Compound	Space group	Functional	Remark	Magnetization M [μB/atom]
AlLi4O6Sb	C2	r²SCAN	-	0.00
Ag2AuSbTe3	Cc	r2SCAN+rVV10	-	0.00
CaS2V	R-3m	r²SCAN	-	0.00
Ag4AlTm	Cmc2_1	r²SCAN	4f moments left out	0.00
CaCdZn	P-6m2	r²SCAN	-	0.00
CuHfRbTe3	Cmcm	r²SCAN	-	0.00
pyrochlore Cd2O7Sb2	-	r²SCAN	-	0.00
ITl	I4/m	r2SCAN+rVV10	-	0.00
F4Rb2Yb	Cmce	r²SCAN	-	0.02
B6Co3V	Amm2	r²SCAN	-	0.00
F6LiNiPd	P4_2nm	r²SCAN	-	0.11
Na5Au4O8F	C2/m	r²SCAN	-	0.00
natroxalate (CNaO2)	-	GGA-PBE	-	0.00
F6Li2Th	I4/m	HSE06	-	0.00
KSbSe2	C2/c	HSEsol	-	0.00
K2S2O6	P321	r²SCAN	-	0.00
Lu2MnPd2	P4/mbm	r²SCAN	-	0.00
Ag2BiI3Te	Amm2	r2SCAN+D4	-	0.00
LiN3Sr2Ti	P4/nmm	r²SCAN	-	0.00
NiMn2(BO3)2	P21212	r2SCAN+U	-	0.00
O6UW	R-3	r²SCAN	-	0.00
CaSn2Se3	P-3m1	r2SCAN+rVV10	-	0.00
BaCrTiF7	Cc	r²SCAN	-	0.00
CuRbS3Zr	Cmcm	r2SCAN+rVV10	-	0.00